Simulation summary

Within ωB97M-V//ωB97X-D3(BJ), gaseous MoCp⁺ (triplet, cation of: (cyclopentadienyl)molybdenum) (remark: the singlet is spin-contaminated, so the true gap is probably about twice this) is found to have a relative electronic energy of the singlet (triplet = 0) of 0.25 eV.

gaseous TiCl2(OEt)⁻ (triplet, anion of: dichloro(ethoxo)titanium) was studied in ωB97M-V//ωB97X-D3(BJ) (remark: the singlet is spin-contaminated, so the true gap may differ much), where its relative electronic energy of the singlet (triplet = 0) equals 0.20 eV.

Within PBE0-D3(BJ)//ωB97X-D3(BJ), gaseous TiF⁺ (triplet, cation of: titanium monofluoride) (remark: the singlet is spin-contaminated, so the true gap is probably about twice this) is found to have a relative electronic energy of the singlet (triplet = 0) of 0.39 eV.

gaseous RhBr4⁻ (triplet, anion of: rhodium tetrabromide) was studied in B2GP-PLYP-D3(BJ)//ωB97X-D3(BJ) (remark: a ground state's spin is unsure), where its relative electronic energy of the singlet (triplet = 0) equals -0.02 eV.

Within ωB97M-V//ωB97X-D3(BJ), gaseous SeH⁺ (triplet, cation of: selenium monohydride) (remark: the singlet is spin-contaminated, so the true gap is probably about twice this) is found to have a relative electronic energy of the singlet (triplet = 0) of 0.44 eV.

gaseous SOBr⁻ (triplet, anion of: bromooxosulfur) was studied in PBE0-D3(BJ)//ωB97X-D3(BJ) (remark: a ground state's spin is unsure), where its relative electronic energy of the singlet (triplet = 0) equals 0.13 eV.

gaseous VO(NH2)2⁻ (triplet, anion of: diamidooxovanadium) was studied in B2GP-PLYP-D3(BJ)//ωB97X-D3(BJ) (remark: the singlet is spin-contaminated, so the true gap may differ much), where its relative electronic energy of the singlet (triplet = 0) equals 0.32 eV.

Within B2GP-PLYP-D3(BJ)//ωB97X-D3(BJ), gaseous Ru(OMe)3⁺ (triplet, cation of: trimethoxoruthenium) (remark: the singlet is spin-contaminated, so the true gap may differ much) is found to have a relative electronic energy of the singlet (triplet = 0) of 0.31 eV.

Within ωB97M-V//ωB97X-D3(BJ), gaseous W(NtBu)(NMe2)⁻ (triplet, anion of: (tert-butylimido)(dimethylamido)tungsten) (remark: the singlet is spin-contaminated, so the true gap is probably about twice this; a ground state's spin is unsure) is found to have a relative electronic energy of the singlet (triplet = 0) of 0.36 eV.

gaseous SiH⁻ (triplet, anion of: silylidyne radical) was studied in B2GP-PLYP-D3(BJ)//ωB97X-D3(BJ) (remark: the singlet is spin-contaminated, so the true gap is probably about twice this), where its relative electronic energy of the singlet (triplet = 0) equals 0.22 eV.

gaseous WOCl2 (name: dichlorooxotungsten) was studied in B2GP-PLYP-D3(BJ)//ωB97X-D3(BJ) (remark: the singlet is spin-contaminated, so the true gap may differ much; a ground state's spin is unsure), where its relative electronic energy of the singlet (triplet = 0) equals 0.04 eV.

Within r2SCAN-D4//ωB97X-D3(BJ), gaseous Si(NsBu2)⁻ (triplet, anion of: (di-sec-butylamido)silicon) (remark: the singlet is spin-contaminated, so the true gap may differ much; a ground state's spin is unsure) is found to have a relative electronic energy of the singlet (triplet = 0) of 0.09 eV.